Simulation summary

Task: estimate the DFT (r2SCAN) result for ZnSiN2 in R-3m, rhombohedral.
Answer: electron band mass 0.42 m0

Q: What does GFN1-xTB (tight binding) give for ordered Mo0.5W0.5SSe in P-6m2, hexagonal (+1.5% (0001) biaxial strain)?
A: The electron band mass is 0.55 m0.

Task: estimate the DFT (PBE) result for ZnMnCd2Se4 in Cm, monoclinic.
Answer: electron band mass 0.05 m0

Task: estimate the r2SCAN+D3(BJ) result for Sn3MgO4 in P4mm, tetragonal.
Answer: electron band mass 0.43 m0

Task: estimate the DFT (r2SCAN) result for fluorite TiO2 in Fm-3m.
Answer: electron band mass 0.83 m0
As measured, TiO2 (anatase, I41/amd) has an electron mass of 1 m_e (single crystal).

Task: estimate the mBJ result for Si2GeO6 in C222, orthorhombic (+2% (010) biaxial strain).
Answer: electron band mass 0.62 m0

Q: What does rev-vdW-DF2 give for Pb2SnO3 in P21/m (-3.6% uniaxial strain along [100], other dimensions held)?
A: The electron band mass is 0.28 m0.

Q: What does DFT (PBE) give for Al2Sc2YN5 in R3m, rhombohedral (under 6 GPa) (remark: doubtful: the gap is so narrow that the bands may be inverted)?
A: The electron band mass is 0.31 m0.